Computed values

Q: What does SevenNet-l3i5 (machine-learned potential) give for neutral Va_Ir in intermetallic VMnIr2 [No. 123] (32-atom cell, from the pure elements)?
A: The formation energy is 2.53 eV.

Task: estimate the DFT (PBEsol) result for neutral v_In (site 1 of 7) in In7As6Sb [No. 1] (28-atom cell, from the pure elements).
Answer: formation energy 2.79 eV

Task: estimate the rVV10 result for neutral Te_i in SnPtS2Te2 [No. 6] (24-atom cell, from the pure elements).
Answer: formation energy 1.90 eV

Q: What does BEEF-vdW give for neutral F_i in NbMoSeTe3 [No. 156] (24-atom cell, from the pure elements) (remark: doubtful: it includes the strain energy of another functional's geometry)?
A: The formation energy is -2.02 eV.

Task: estimate the HSE06 hybrid DFT result for neutral v_Al in intermetallic Ti7Al6 [No. 166] (52-atom cell, Ti-rich) (remark: doubtful: it includes the strain energy of another functional's geometry).
Answer: formation energy 1.56 eV

Q: What does r2SCAN+D4+SOC give for a neutral Al-on-La antisite (next to 2 Al, 6 Ga and 4 La) in La3Ga3Al [P-1] (28-atom cell, from the pure elements) (remark: doubtful: it includes the strain energy of another functional's geometry)?
A: The formation energy is 1.37 eV.

Q: What does r2SCAN+SOC give for a neutral Y vacancy (next to 1 As, 2 P and 3 Se) in Y4AsPSe2 [P2/m] (32-atom cell, from the pure elements) (remark: doubtful: it includes the strain energy of another functional's geometry)?
A: The formation energy is 2.81 eV.

Task: estimate the rVV10 result for a neutral Se interstitial in HfZr3S6Se2 [P1] (24-atom cell, from the pure elements) (remark: doubtful: it relaxed to a cell whose proportions differ from the given one's by over 8%).
Answer: formation energy 1.65 eV